Computed values

Task: estimate the RPA@r2SCAN result for orthorhombic CuIr$_{2}$Ni (space group Pmm2).
Answer: mixing enthalpy with respect to Pmmn IrNi and Pmmn IrCu 11.33 meV per atom